## In1 P1 in F4̄3m, In_P substitutional defect at a 30° Shockley partial with P core, Burgers vector 1/6⟨112⟩, line along ⟨110⟩, glide plane (111), core structure: glide set, with its core atoms paired along the line, one defect per 16.7 Å of line
r2SCAN results
distance from In to its nearest atom (in the bulk, charge +1): 2.83 Å
Löwdin charge of In (in the bulk, charge +1): -0.04 e
Hirshfeld moment of In (in the bulk, charge +1): 0.80 μB